Calculated properties

We ran optB88-vdW on a 2D form of WReSe2S2 (remark: doubtful: the cell and its end members may not have kept one structure) and found that its mixing energy relative to isostructural WReS4 and WReSe4 sheets is -3.205 meV/atom. When a 2D form of WReSe3S is calculated with PET-OMat-S (machine-learned potential) (remark: doubtful: the cell and its end members may not have kept one structure), the mixing energy relative to isostructural WReS4 and WReSe4 sheets is 2.255 meV/atom.